Computed values

With ωB97M-V//ωB97X-D3(BJ), we obtain for the gas-phase dissociation tBu-amd⁻ → CH3CNC(CH3)3 + NtBu⁻ (parent molecule: the neutral radical of the N,N'-di-tert-butylacetamidinato ligand) (remark: not checked against measurements) an energy change on dissociation at 0 K of 4.84 eV.